Computed values

Formula, Space group, Case, Functional, Remark, Result
Zn4SeS2Te, "Cm, no. 8", uniaxial strain ∥ [100]: +2.4%, r2SCAN, -, calculated bandgap 1.13 eV
LiZr3, "P6_3/mmc, no. 194", -, r2SCAN+SOC, "doubtful: the average over energy may be far from the value at the Fermi level itself, and can even change the other way", density of states within about 0.2 eV of the Fermi energy 1.218 states/eV per atom
LaSi2NbO8, I-4, -, PET-OMat-S+D3(BJ) (machine-learned potential), -, polycrystalline shear modulus in the Voigt-Reuss-Hill approximation 65.64 GPa; E_Hill 177.1 GPa; elastic stiffness coefficient c11 337.4 GPa; elastic stiffness coefficient c12 173.4 GPa; elastic stiffness coefficient c13 134.1 GPa; elastic stiffness coefficient c33 239.3 GPa
VMo5Al2, "P-4m2, no. 115", -, SevenNet-0 (machine-learned potential), -, polycrystalline shear modulus in the Voigt-Reuss-Hill approximation 79.05 GPa; E_Hill 211.6 GPa; elastic stiffness coefficient c11 378.4 GPa; elastic stiffness coefficient c12 149.7 GPa; elastic stiffness coefficient c13 159.4 GPa; elastic stiffness coefficient c33 284.8 GPa
Zr3Ti3Sn2Si, P-62m, -, HSE06, -, E_f -0.71 eV/atom
PdPtGe2, Pmn21, -, PET-MAD-S 1.6 (machine-learned potential), -, polycrystalline shear modulus in the Voigt-Reuss-Hill approximation 53.77 GPa; E_Hill 141.8 GPa; highest Gamma-point phonon wavenumber of the calculated cell 236.1 cm⁻¹; ΔE_mix vs. Pnma PtGe and Pnma PdGe -18.90 meV atom⁻¹; Poisson's ratio (Hill) 0.319; v_L (polycrystal) 4.213 km s⁻¹
ferroelectric LiTaO3, -, uniaxial strain ∥ [0001]: -3%, r2SCAN, -, average strain perpendicular to the loading direction 0.901 %
CaPdNiP2, "I-4m2, no. 119", uniaxial strain ∥ [001]: +2.4%, PBEsol+DMFT, -, max. long-lived d moment (PM state) 0.113 μB; max. instantaneous d moment 0.976 μB; quasiparticle mass enhancement 1.260
Tl2MnSnSe4, "I-42m, no. 121", -, PBEsol+U, -, maximum site-projected spin moment 4.534 μB
KBiF6, P312, -, HISS, -, m_e* 1.51 m₀
V5TaIr2, "P-4m2, no. 115", -, r2SCAN, -, phonon-limited in-plane resistivity ρ_ab at room temperature 18.38 μΩ-cm; phonon resistivity ρ_ph parallel to c at room temperature 18.39 μΩ-cm; λ_ep 0.234; conduction-electron mean free path at room temperature 8.261 nm
BaRhPO6, "P312, no. 149", -, optPBE-vdW, -, elastic stiffness coefficient c44 36.90 GPa; maximum site-projected spin moment 0.960 μB; Poisson's ratio (Hill) 0.324; v_L (polycrystal) 5.861 km s⁻¹; transverse elastic wave velocity in the polycrystal 2.993 km s⁻¹; elastic-constant Debye temperature T_D 416.4 K